Computed values

Formula & Space group & Method & Remark & Result \\
\hline
Al4Ga2HgLa & P4/mmm & PBEsol & without LO-TO splitting & highest optical phonon frequency at Γ 309 1/cm \\
Pb2Cd4SSe5 & P3m1 & PBEsol & - & formation enthalpy -0.47 eV atom⁻¹ \\